First-principles data

Calculations on the barium nickel germanide Ba₂NiGe (R3m) with WC yield a N(E) within ~0.2 eV of EF of 0.710 states/eV per atom and an average vF of 2.837 10⁵ m/s. Calculations on Ce2Pd2In (P4/mbm) with LDA yield a N(E) within ~0.2 eV of EF of 2.399 states/eV per atom and a maximum spin magnetic moment on a single atom of 0.036 μ_B.